First-principles data

Task: estimate the r²SCAN result for an O atom (bonded to 1 In, 1 Ga and 2 Zn; to 1 In, 1 Ga and 1 Zn without the defect; 3.53 Å from the defect) at an O vacancy (charge 0; the missing O was bonded to 2 In and 1 Ga; nearest metals In at 1.9 Å, In at 1.9 Å, Ga at 3.0 Å, In at 3.1 Å and Ga at 3.5 Å) in amorphous InGaZnO4 (remark: not checked against measurements; a learned potential made the glass; with the core hole its sign may differ).
Answer: initial-state contribution to the O 1s binding energy shift from the average over O atoms in the defect-free film 0.18 eV and initial-state ΔBE(O 1s) vs. the same atom without the defect 0.37 eV

Task: estimate the harmonic transition-state theory on RPBE//rev-vdW-DF2 result for the reaction CH3CHCH* → CH3CCH* + H* on Si-terminated MnP-type RhSi(011) (axes b < a < c).
Answer: 200 °C forward rate constant, log10(k/s⁻¹) -0.5, 300 °C forward rate constant, log10(k/s⁻¹) 1.7, 400 °C forward rate constant, log10(k/s⁻¹) 3.3 and log10 of the backward rate constant in site⁻¹ s⁻¹ at 300 °C and unit coverages 6.1

Q: What does r²SCAN-D4//ωB97X-D3(BJ) give for the gas-phase dissociation RhOF2 → RhF2 + O (remark: not checked against measurements)?
A: The bond strength (BDE, 0 K) is 3.79 eV.

Q: What does detailed balance with unit sticking on r²SCAN+rVV10//rev-vdW-DF2 give for atomic I on the mixed N/Ti-terminated TiN(100) surface (remark: the same calculation in rev-vdW-DF2 missed its lab check on binding energies)?
A: The log10 of the desorption rate constant in s⁻¹ at 200 °C is -20.1, the log10 of the desorption rate constant in s⁻¹ at 300 °C is -14.2 and the log10 of the desorption rate constant in s⁻¹ at 400 °C is -10.1.

Q: What does r²SCAN with a full core hole give for a hydroxyl's O at interstitial H (charge +1) in a-In–Ga–Zn–O with cation ratio In:Ga:Zn = 5:1:3 (remark: such values missed their lab check; a learned potential made the glass; some sites aren't minima in HSE06; some sites include a lasting rearrangement of the glass)?
A: The site-averaged oxygen K-edge X-ray absorption centroid shift (16 sites, each referenced to the same atom without the defect) is 0.97 eV, the defect-induced shift of the O K-edge XAS centroid for the same atom (lowest of 16 sites) is 0.31 eV, the defect-induced shift of the O K-edge XAS centroid for the same atom (highest of 16 sites) is 1.27 eV, the 1σ(ΔE_centroid) for O K-edge absorption over 16 sites is 0.25 eV, the shift in the centre of gravity of the O K-edge absorption with respect to the same atom in the absence of the defect, mean across the 6 sites with 2 In and 1 Zn bonded neighbours is 0.78 eV and the shift of the centroid of the O K-edge absorption (relative to the same atom without the defect, mean over the 5 sites where it's bonded to 3 In) is 1.12 eV.

Q: What does HSE06-D3(BJ)//r²SCAN+rVV10 with a CCSD(T) cluster correction give for the etch step (*O)3SiF + CHF3(g) → (*O)2SiF2 + *OCHF2 (CHF3 breaking the Si-O back bond) on a-SiO2 with 4.1 surface OH sites per nm² (at the Si that starts bonded to F at 1.58, O at 1.60, O at 1.61 and O at 1.63 Å, whose 1.63 Å bond breaks, 1.45 nm² cell) (remark: r2SCAN+rVV10 missed its lab check on barriers; one patch of a glass that a learned potential made; one site of one small amorphous model; the reference surface relaxed to a lower form; the saddle may be that of another motion; the surface is metastable, as it has a lower form)?
A: The intrinsic activation barrier (referenced to the adsorbed reactants) is 2.52 eV, the E(TS) − E(separated reactants) is 2.22 eV, the back-reaction barrier is 3.59 eV and the Ea,overall (largest value of later-state energy minus earlier-state energy) is 2.52 eV.

Task: estimate the r²SCAN+rVV10//rev-vdW-DF2 result for the elementary step MoO(OH)* + * → MoO* + OH* on Mo(111) (remark: this method puts whole depositions too far uphill).
Answer: reaction energy relative to isolated adsorbed species, without coadsorbate interactions 0.41 eV

Task: estimate the CCSD(T)//ωB97X-D3(BJ) result for gaseous GeH2Br2 (name: dibromogermane).
Answer: vertical ionization potential 10.68 eV

Task: estimate the transition-state theory on rev-vdW-DF2//r²SCAN+rVV10 result for the reaction [C6H13S]* + MoO2Cl2 → Cl* + [C6H13S]MoO2Cl at a full inhibitor layer of hexanethiol (bound by HexSH + OH* → C6H13S* + H2O; 4.5 per nm²), less one molecule per cell, on amorphous Al2O3 film surface with an areal OH density of 7.2/nm² (1.11 nm² cell, gas at 10 Pa) (remark: not checked against measurements; from a constrained structure, not a true saddle; one patch of a glass that a learned potential made; the products lie above the transition state; the slab has a lower form; the top may be a constrained point on the way into the layer; with estimated vibrations).
Answer: Arrhenius activation energy referenced to the adsorbed state at 400 °C 0.65 eV, log10[k(400 °C)/s⁻¹] for the adsorbed precursor state reacting 7.5 and log10 of the probability of reaction per gas-surface collision at 400 °C -7.1

Q: What does r²SCAN give for Pca2₁ ZrO2 with an uncompensated oxygen-vacancy concentration of 4.69% of the O sublattice (stress-free, Zr32O61 cell, uniform polarization reversal with oxygen crossing the cation planes, through Pbcm) (remark: not checked against measurements)?
A: The ΔEsw (switching barrier) is 115.7 meV per formula unit, the relative energy of the reversed state (initial state = 0, dopants not redistributed) is 2.0 meV per formula unit and the spontaneous polarisation along c, taken as half the switched charge is 65.0 μC/cm².

Task: estimate the HSE06-D3(BJ)//r²SCAN+rVV10 with a ωB97M-V cluster correction result for the etch step (*Si)(*SiH)2SiH + HF(g) → (*Si)(*SiH)SiHF + *SiH2 (HF breaking the Si-Si chain bond) on H-terminated Si(110) (one H per surface Si atom) (1.25 nm² cell) (remark: not checked against measurements).
Answer: energy change on adsorption of the intact reactant (negative if bound) -0.13 eV and energy change on forming the product from the separated reactants -0.31 eV

Q: What does LDA give for wz-GaN with a cation-site La concentration of 8.33% ((0001) film at -3% biaxial strain, one quasi-random Ga44La4N48 cell, single domain) (remark: not checked against measurements)?
A: The piezoelectric coefficient e33 is 0.60 C m⁻², the piezoelectric coefficient e31 is -0.77 C m⁻², the piezoelectric coefficient e15 is -0.59 C m⁻² and the effective e31 of a clamped film is -0.97 C m⁻².